DFT results

Q: What does HSE06@PBE give for Al2PSb in Cm?
A: The computed bandgap energy is 1.49 eV.

Task: estimate the PBE+D3(BJ) result for a 2D form of NbMoSe$_{4}$ in #8 (3 layers).
Answer: mean nearest-neighbour distance 2.546 Å, vertical distance between the top and bottom atoms 15.86 Å and mean layer spacing 6.210 Å

Q: What does DFT (PBEsol) give for Se-site S (S$_{\mathrm{Se}}$) (site 1 of 2) in Cd$_{3}$Se$_{2}$Te in #156 (1 in 18)?
A: The substitutional energy is -0.05 eV.

Task: estimate the PET-OMat-S (machine-learned potential) result for the (11$\bar{2}$0) surface plane of InGa$_{2}$As$_{3}$ in #156 (8.2 Å film).
Answer: surface formation energy 0.46 J m⁻²

Task: estimate the DFT (PBE) result for the (010) surface plane of Ru$_{2}$PtNi in #12 (8.1 Å film).
Answer: surface formation energy 2.39 J m⁻²

Task: estimate the PET-OMat-S (machine-learned potential) result for a 2D form of Al$_{5}$GaTe$_{3}$Se$_{3}$.
Answer: formation energy per atom -0.53 eV atom⁻¹

Q: What does DFT (PBEsol) give for the (11-20) surface of Li2TaNbO6 in R-3 (10.3 Å film)?
A: The mean nearest-neighbour distance is 1.891 Å, the film thickness (nucleus to nucleus) is 9.755 Å and the minimum atomic pair distance r$_{min}$ is 1.769 Å.

Q: What does DFT (PBE) give for the (10$\bar{1}$0) surface plane of K$_{2}$Sb$_{2}$HfS$_{6}$ in #147 (17.6 Å film)?
A: The electron affinity χ is 2.42 eV.

Q: What does rev-vdW-DF2 give for a 2D form of brucite-type H$_{2}$NiO$_{2}$ (4 layers)?
A: The cleavage energy is 0.55 J m⁻².

Task: estimate the r2SCAN meta-GGA result for Nb substituting for Ta in HfTa2C3 in C2/m (1 in 10).
Answer: a-axis lattice constant 5.531 Å, b lattice parameter 9.577 Å, lattice parameter c 3.193 Å, mean dopant–neighbour distance over the 6 closest atoms 2.268 Å and per-atom volume change ΔV/V$_{0}$ 0.114 %

Q: What does HSE06 hybrid DFT give for wurtzite SiGe in P63mc?
A: The computed bandgap energy is 0.99 eV.
As measured, Si0.5Ge0.5 (alloy, amorphous) has an optical gap of 1.43 eV (film, hydrogenated a-Si,Ge:H, about 50 at.% Ge, magnetron sputtered, Tauc plot).

Task: estimate the PET-OMAD-S (machine-learned potential) result for the (110) surface of beta-cristobalite SiO2 in I-42d (7.1 Å film).
Answer: surface formation energy 2.00 J m⁻²
Measurements on SiO2 (phase not stated) find a mean surface energy of 0.3 J/m².

Task: estimate the r2SCAN meta-GGA result for the (110) surface plane of MgAg$_{2}$Cd in #225 (9.3 Å film) (remark: doubtful).
Answer: mean density of states in a window of roughly ±0.2 eV centred on E$_{F}$ 0.353 states/eV per atom

Task: estimate the DFT (PBEsol) result for BaLaFe$_{2}$O$_{6}$ in #225.
Answer: volume per atom 11.5 Å^3/atom

Q: What does DFT (PBEsol) give for the (111) surface plane of L12 AlFe$_{3}$ (8.3 Å film)?
A: The mean density of states in a window of roughly ±0.2 eV centred on E$_{F}$ is 1.010 states/eV per atom, the near-E$_{F}$ spin polarization is -15.32 % and the maximum spin magnetic moment on a single atom is 2.296 μB.

Q: What does PBEsol+D3(BJ) give for SbGaSe$_{2}$Te in #160?
A: The computed bandgap energy is 0.00 eV.

Q: What does DFT (PBEsol) give for the (110) surface of Ti2AgCu in P4mm (8.9 Å film)?
A: The computed bandgap energy is 0.00 eV.

Task: estimate the DFT (PBEsol) result for Si8GeC7 in Pm (remark: doubtful: it includes the strain energy of another functional's geometry).
Answer: formation energy per atom 0.43 eV atom⁻¹

Q: What does PBE0@PBE give for the (100) surface plane of MgZn$_{4}$S$_{5}$ in #82 (12.8 Å film)?
A: The E$_{vac}$ − E$_{VBM}$ is 7.21 eV.

Task: estimate the DFT (PBE) result for a sheet of TiCl3.
Answer: maximum spin magnetic moment on a single atom 0.847 μB

Task: estimate the DFT (PBE) result for the (0001) surface plane of beta-Si$_{3}$N$_{4}$ (7.3 Å film).
Answer: E$_{vac}$ − E$_{VBM}$ 5.98 eV

Task: estimate the DFT (PBEsol) result for the (110) surface plane of rock-salt LiCl (10.7 Å film).
Answer: electron affinity χ 1.52 eV

Q: What does PET-OMAD-S (machine-learned potential) give for In-site Pb (Pb$_{\mathrm{In}}$) in half-Heusler LiInSn (1 in 8)?
A: The substitutional energy is 0.59 eV.

Q: What does DFT (PBE) give for S-site P (P$_{\mathrm{S}}$) in CaBe$_{2}$CS in #156 (under +1.2% of biaxial strain in the (0001) plane (on the ordered crystal's own axes), 1 in 6)?
A: The a-axis lattice constant is 3.473 Å, the lattice parameter c is 6.334 Å, the mean dopant–neighbour distance over the 4 closest atoms is 2.190 Å and the per-atom volume change ΔV/V$_{0}$ is 0.112 %.

Task: estimate the PBE+D3(BJ) result for a 2D form of trigonal SbI$_{3}$ (2 layers).
Answer: cleavage energy 0.22 J m⁻²

Q: What does DFT (PBEsol) give for a neutral Te vacancy in a sheet of HfSeTe (under +2% of biaxial strain in its plane, 36-atom cell) (remark: doubtful)?
A: The E$_{vac}$ − E$_{F}$ is 4.70 eV.

Task: estimate the DFT-LDA result for the (11-20) surface of ScAlN2 in P3m1 (8.3 Å film) (remark: doubtful: it includes the strain energy of another functional's geometry).
Answer: surface formation energy 1.72 J m⁻²

Task: estimate the r2SCAN meta-GGA result for a neutral C interstitial defect (C$_{\mathrm{i}}$) in pyrite-type SiAs$_{2}$ in #205 (24-atom cell).
Answer: mean density of states in a window of roughly ±0.4 eV centred on E$_{F}$ 0.209 states/eV per atom

Q: What does DFT-LDA give for a sheet of BiSbSe3 in R3m (2 layers)?
A: The computed direct gap E$_{g}$,dir is 0.367 eV.

Q: What does MACE-MPA-0 (machine-learned potential) give for LiInAg$_{6}$O$_{4}$ in #166?
A: The bulk modulus B is 50 GPa.

Task: estimate the r2SCAN meta-GGA result for SnPbGe$_{2}$Se$_{4}$ in #123.
Answer: formation energy per atom -0.28 eV atom⁻¹

Task: estimate the HSE06 hybrid DFT result for Mg2Zn2STe3 in Pmm2.
Answer: computed bandgap energy 2.05 eV